At the PBEsol on r2SCAN+rVV10 geometries level, a vacuum-separated HfO2 (-111) slab containing 6 cation layers and constructed from the monoclinic structure (space group P21/c) (bare slab, 1 Be_Hf + 1 V_O per 44 Å² cell, Be in the 2nd cation layer) (remark: not checked against measurements) shows a solution energy (taking up wurtzite BeO and giving off monoclinic HfO2) of 2.705 eV per Be and a doping-induced change in the vacuum level difference (dopant-side surface minus opposite surface) of -0.02 eV.